Calculated properties

HI on Ru(0001) with 2.9 TMM nm⁻² preadsorbed, 1.02 nm² cell, tmm: trimethylenemethane by rev-vdW-DF2 → I–H bond length in the adsorbate 1.63 Å